Calculated properties

With HSE06 on r2SCAN geometries, we obtain for an O atom (bonded to 2 In, 1 Ga and 1 Zn at 1.90 to 2.42 Å) in low-density a-InGaZnO4 (ρ = 4.75 g/cm³) (defect-free, quenched sample 5) (remark: such values missed their lab check; a learned potential made the glass) a quadrupole coupling C_Q of ¹⁷O of -3.28 MHz.